## fcc iridium (#225), P = 10 GPa
PBE results
DOS near E_F (about ±0.2 eV): 0.884 states/eV per atom
⟨v_F⟩: 8.116 10⁵ m/s

## KB2C6 (#38), +0.5% uniaxial strain parallel to [010]
PBE results
DOS near E_F (about ±0.2 eV): 0.230 states/eV per atom
applied uniaxial stress (σ > 0 for tension): 1.554 GPa

## SbTaAs2Cl2 (P3m1)
PBE+D3(BJ) results
DOS near E_F (about ±0.2 eV): 0.777 states/eV per atom

## Li3AuCl4 (I4/mmm)
PBE results
DOS near E_F (about ±0.2 eV): 0.086 states/eV per atom

## TaW4Mo3 (#65), +1% uniaxial strain parallel to [010]
r2SCAN results
DOS near E_F (about ±0.2 eV): 0.419 states/eV per atom
strain energy E_s: 1.682 meV/atom
applied uniaxial stress (σ > 0 for tension): 3.519 GPa

## Cu3Pt (Fm-3m)
PBE results
DOS near E_F (about ±0.2 eV): 0.325 states/eV per atom
⟨v_F⟩: 7.559 10⁵ m/s
directionally averaged bare plasma frequency: 6.398 eV
direction-averaged ρλ: 9.326 10⁻¹⁶ Ω m²

## tetragonal LaC2 (I4/mmm), at 2 GPa
revPBE+D3(BJ) results
DOS near E_F (about ±0.2 eV): 0.338 states/eV per atom
⟨v_F⟩: 7.282 10⁵ m/s

## Ag3Sb (#221)
optB88-vdW results
DOS near E_F (about ±0.2 eV): 0.303 states/eV per atom
⟨v_F⟩: 10.51 10⁵ m/s
G_VRH: 20.11 GPa
Young's modulus (Voigt–Reuss–Hill average): 55.91 GPa
stiffness matrix element C11: 105.5 GPa
stiffness matrix element C12: 74.76 GPa